Computed values

At the r2SCAN, on the structure from r2SCAN, of the electrons alone, at long wavelengths level, NaBi(CO3)2 (R-3) shows a refractive index in r2SCAN of 1.823 and a birefringence in r2SCAN of 0.355.
According to r2SCAN, on the structure from HSE06+D3, of the electrons alone, at long wavelengths, orthorhombic SbAsO3 (Pbca, no. 61) has a refractive index in r2SCAN of 2.068 and a birefringence in r2SCAN of 0.208.
According to r2SCAN, on the structure from HSE06, of the electrons alone, at long wavelengths, half-Heusler lithium zinc antimonide has a refractive index in r2SCAN of 3.867 and a birefringence in r2SCAN of 0.000.
At the r2SCAN, on the structure from PBE, of the electrons alone level, orthorhombic KNaSe3 (Cmc21, no. 36) shows a refractive index in r2SCAN of 2.464 and a birefringence in r2SCAN of 1.077.